Crystal & Symmetry & System & Theory & Mass per unit volume [g/cm3] & Cohesive energy per atom [eV per atom] \\
\hline
Cl2 Cu2 Hg2 Se4 Sn1 & No. 1 & non-spin-polarized & r2SCAN+rVV10 & 6.43 & 2.81 \\